non-crystalline SiO₂ carrying 4.1 OH per nm² of surface, C atom (in a molecule with no bond to the surface; bonded to H, 2 C and Co; one of 5 alike) of intact adsorbed CoCp(CO)2, coverage 0.69 per nm² by r2SCAN ΔSCF on r2SCAN+rVV10 geometries (remark: not checked against measurements; one small patch, and a learned potential made the glass; the surface is metastable, as it has a lower form) → core-level C 1s binding-energy shift (relative to C bonded to H, 2 C and Co in gaseous CoCp(CO)2) -0.54 eV, initial-state part of the C 1s shift (relative to C bonded to H, 2 C and Co in gaseous CoCp(CO)2) 0.21 eV, final-state (screening) part of the C 1s shift (relative to C bonded to H, 2 C and Co in gaseous CoCp(CO)2) -0.75 eV
bare Ru(0001), C atom (in C3NiO3; bonded to O and Ni) of the adsorbed product of the step Ni(CO)4 → Ni(CO)3* + CO*, coverage 0.99 per nm² by RPBE ΔSCF on r2SCAN+rVV10 geometries (remark: not checked against measurements; the product may have lower forms) → C 1s CLS with the bare substrate's work function added, vs. gaseous Ni(CO)₄ (C site bonded to O and Ni) -3.18 eV